PET-OMat-S (machine-learned potential) predicts that CuZrP₂ (P4/nmm, No. 129) (at 6 GPa) has a volume of 14.4 Å³ per atom.
PET-OMat-S (machine-learned potential) gives Nb16CuPt (Cmmm) (+1.6% biaxial strain in the (010) plane) an energy relative to the unstrained cell of 4.083 meV/atom and a mean in-plane stress, positive in tension of 2.298 GPa.